## TaNbN2 (P-6m2), P-6m2 configuration, 50% heteroatomic pairs
DFT-PBE results
remark: doubtful: it includes the strain energy of another functional's geometry
E − E(P-3m1 order, 25% unlike pairs): -0.030 meV/atom

## ZrMoN2 (P-3m1), P-3m1 configuration, 62% heteroatomic pairs
SevenNet-l3i5 (machine-learned potential) results
E − E(P-3m1 order, 25% unlike pairs): -21.03 meV/atom